1. boron arsenide (BAs) (space group P6_3/mmc), two-dimensional crystal, 2 layers: rev-vdW-DF2 mean distance to the closest neighbouring atom 1.958 Å, thickness between the outermost atoms 3.712 Å, mean interlayer spacing ⟨d⟩ 3.699 Å